DFT results

We ran GGA-PBE on La4Rh3 in I-43d and found that its E_form is -0.68 eV atom⁻¹. When ScMoB4 in R-3m is calculated with r²SCAN, the E_form is -0.70 eV atom⁻¹. When Ba3In2S5Cl2 in I4/mmm is calculated with r2SCAN+rVV10, the E_form is -1.82 eV atom⁻¹. We ran r²SCAN on SrCrBi in P4/nmm and found that its E_form is -0.53 eV atom⁻¹. When LaCu2Sn2 in P4/nmm is calculated with r²SCAN, the E_form is -0.50 eV atom⁻¹. We ran GGA-PBE on HfPt2 in P6_3/mmc and found that its E_form is -1.02 eV atom⁻¹. We ran r²SCAN on La3Al in Pm-3n and found that its E_form is -0.14 eV atom⁻¹. When Mg2SiS4 in I-4 is calculated with r2SCAN+rVV10, the E_form is -1.24 eV atom⁻¹. We ran GGA-PBE on V2CoB5 in Cmcm and found that its E_form is -0.67 eV atom⁻¹. We ran r2SCAN+U on Ca3Fe3O8 in P2/m and found that its E_form is -2.34 eV atom⁻¹. When NaGdTi2O6 in Pmn2_1 is calculated with r²SCAN, the E_form is -3.29 eV atom⁻¹. We ran r²SCAN on ScZnGa in P6_3/mmc and found that its E_form is -0.58 eV atom⁻¹.